First-principles data

We ran AK13 on In4AlP5 (#82) and found that its orientationally averaged effective hole mass (harmonic average) is 0.317 mₑ.

When InSb2O4Br (#123) is calculated with TASK, the orientationally averaged effective hole mass (harmonic average) is 0.747 mₑ and the median ħω of optical transitions is 7.034 eV.